* reaction Ir(EtCp)(cod)* → Ir(cyclo[CH2CH2CHCHCH2CHCHCH])(EtCp)* + H* on Ir(100), cod: 1,5-cyclooctadiene: RPBE//rev-vdW-DF2 (remark: this method puts whole depositions too far uphill; an adsorbate's ring lies on the surface, and has nearly left its metal) reaction energy (each species adsorbed separately) -1.55 eV
* hydroxylated (0001) surface of α-Al2O3 at a bridging OH coverage of 15.3 nm⁻², band of the antisymmetric Hf-O stretch of O bonded to two Al and Hf (mixed with the skeletal bend at Al bonded to six O; the higher in wavenumber of 2 such; one mode per cell) at the reacting site after the step O-H* + (O)2HfCl2* → (O)3HfCl* + HCl (earlier: HfCl4 binds at O-H and loses Cl as HCl, then the grafted group loses Cl as HCl to another O-H), 1.4 nm² cell: rev-vdW-DF2 (remark: not checked against measurements; the product may have lower forms; less sure, as it couples to atoms that were held) infrared intensity (per cell, field normal to the surface) 6.0 km/mol